Simulation summary

- rhombohedral Ti4Pt15Bi (No. 166): r²SCAN modulus of rigidity (G) 80 GPa, modulus of elasticity in tension 211 GPa
- orthorhombic CsNi20Sn4Te8 (No. 65): r2SCAN+rVV10 modulus of rigidity (G) 17 GPa, modulus of elasticity in tension 42 GPa
- rhombohedral ScHf2TaC4 (No. 166): r²SCAN modulus of rigidity (G) 182 GPa, modulus of elasticity in tension 435 GPa
- orthorhombic SrAl2C2 (No. 62): r²SCAN modulus of rigidity (G) 97 GPa, modulus of elasticity in tension 230 GPa
- monoclinic Pd3Cu21Ag2Au10 (No. 12): GGA-PBEsol modulus of rigidity (G) 47 GPa, modulus of elasticity in tension 128 GPa
- orthorhombic TaFeAl (No. 74): r²SCAN modulus of rigidity (G) 127 GPa, modulus of elasticity in tension 308 GPa
- orthorhombic Zn2InGa2As3Te2 (No. 44): r2SCAN+rVV10 modulus of rigidity (G) 33 GPa, modulus of elasticity in tension 83 GPa
- tetragonal Zr2Si2TeSe (No. 99): r²SCAN modulus of rigidity (G) 47 GPa, modulus of elasticity in tension 109 GPa